Simulation summary

Q: What does PBEsol (partly with r²SCAN force constants) + T-matrix and Boltzmann transport give for H on O's site in ZnInGaO4 in R3m (ordered model, (1 Ga + 3 Zn)-coordinated O site, charge +1, no free-carrier scattering, 1e20 defects/cm³, averaged over directions) (remark: the same calculation in r2SCAN missed its lab check on dopants that give free carriers; the defect's scattering is probably a little low; the real, disordered material conducts heat much less well; probably a little high, from the phonon mesh)?
A: The relative decrease in lattice thermal conductivity κL at 300 K is 17 % and the extra thermal resistivity at T = 300 K is 8.6 m K/kW.

Task: estimate the DD-PBE0 on HSE06 geometries result for a complex of boron on a lattice site and nitrogen on a lattice site in diamond cubic silicon (charge -1, spin 1/2, about C3v symmetry, nucleus: Si with 4 Si at 2.36 to 2.39 Å, 8.16 Å from the atom with the most spin, mean of 6 alike) (remark: sensitive to the k-mesh).
Answer: net unpaired spin inside the atomic Voronoi polyhedron 0.002 electrons

Q: What does r²SCAN on r²SCAN+rVV10 geometries give for a Hf atom (in C7H20HfN3; bonded to 3 N, and to 2 O of the surface) of the adsorbed product of the step O-Hf(NEtMe)3* + MeNH2 → O-Hf(NHMe)(NEtMe)2* + HNEtMe (earlier: Hf(NEtMe)4 binds at O-H and loses NEtMe as HNEtMe) on OH-terminated α-cristobalite SiO2(101) bearing 4.9 single Si–OH groups per square nanometer (adsorbed at a surface density of 0.61 × 10¹⁴ per cm²) (remark: the product may have lower forms)?
A: The ground-state QTAIM charge of Hf is 2.43 e, the Bader atomic charge q(Hf) in the core-hole final state, hole charge counted is 2.47 e and the gain in QTAIM electron population of the adsorbate due to the core hole (exaggerates the charge transfer) is 0.22.

Q: What does r²SCAN with half a core hole give for an O atom (of a hydroxyl; neighbours In at 2.13 Å (which has 6 O), Ga at 2.20 Å (5 O), In at 2.25 Å (5 O); H at 0.972 Å; 0.97 Å from the defect) at interstitial H (charge +1; as a hydroxyl; nearest metals In at 2.8 Å, Ga at 2.9 Å, In at 2.9 Å, In at 3.1 Å and In at 3.1 Å) in amorphous In-Ga oxide (In:Ga = 3:1) (1 eV broadening, energy scale calibrated to ZnO's measured peak) (remark: not checked against measurements; a learned potential made the glass; includes a lasting rearrangement of the glass)?
A: The cross section at the 1st of 3 maxima in the O K-edge NEXAFS spectrum is 0.82 Mb, the σ_abs at O K-edge peak 2 of 3 is 1.26 Mb and the O K-edge absorption cross section at the 3rd of 3 peaks is 0.88 Mb.

Task: estimate the LAK on r²SCAN geometries result for 4H-SiC (P63mc) with a substitutional Te concentration of 1.3×10²¹/cm³ (2.78% of C lattice sites) (periodic array of neutral dopants, site beside 4 Si (hexagonal), at the undoped r2SCAN lattice, site symmetry m, no spin-orbit coupling) (remark: not checked against measurements).
Answer: theoretical undoped host band gap 3.008 eV

Task: estimate the B3LYP-D4/C-PCM with no outer waters result for the [In(NH2OH)(H2O)5]³⁺ complex in water (octahedral, singlet, ligand bound by 1 O on N, protonated at amine N; ligand, in any protonation state: hydroxylamine).
Answer: bond length from In to the ligand's O on N 2.117 Å, shortest indium–water bond length 2.196 Å and largest In–Ow bond distance 2.235 Å

Task: estimate the r²SCAN on HSE06 geometries result for Mg on Al's site next to a vacancy of O in alpha-Al2O3 in R-3c (charge 0, spin 1/2, about C1 symmetry, nucleus: Al with 5 O at 1.80 to 1.96 Å, 2.91 Å from the atom with the most spin).
Answer: quadrupole coupling constant CQ(²⁷Al) 4.14 MHz and net unpaired spin inside the atomic Voronoi polyhedron 0.137 electrons

Task: estimate the rev-vdW-DF2//r²SCAN+rVV10 result for the reaction Ru* + HCOOH(g) → Ru(HCOO)* + 0.5 H2(g) at the added Ru atom (originally bonded to 3 Ru) on adatom on Ru(0001) (1.57 nm² surface cell) (remark: not checked against measurements; its electronic state is in doubt).
Answer: ΔE of ligand uptake -1.38 eV

Q: What does ωB97M-V//ωB97X-D3(BJ) give for the gas-phase dissociation Mo(MeCp) → Mo + MeCp (remark: not checked against measurements)?
A: The bond dissociation energy (BDE) at 0 K is 2.23 eV.

Q: What does ωB97M-V//ωB97X-D3(BJ) give for H atom loss from gas-phase C6HF5⁻ to give C6F5⁻ (parent molecule: pentafluorobenzene) (remark: not checked against measurements)?
A: The fragmentation energy at 0 K is 2.08 eV.

Q: What does PBEsol give for NaCl-type AlN with Er substituting 25% of the cations (fully relaxed Al36Er12N48 supercell, one special quasi-random structure) (remark: the same calculation in r2SCAN+rVV10 missed its lab check)?
A: The ΔE relative to wurtzite is 251.1 meV per formula unit.

Task: estimate the transition-state theory on RPBE with r²SCAN+rVV10's prefactor result for a single Ru atom adsorbed on Cu(111) (remark: the same calculation in r2SCAN+rVV10 missed its lab check on barriers; only a scale, as the barrier is under 3 kT).
Answer: single-path hopping rate in the most favorable direction at 25 °C 1.1e+12 s⁻¹, single-path hopping rate in the most favorable direction at 100 °C 1.2e+12 s⁻¹, single-path hopping rate in the most favorable direction at 250 °C 1.4e+12 s⁻¹ and single-path hopping rate in the most favorable direction at 400 °C 1.4e+12 s⁻¹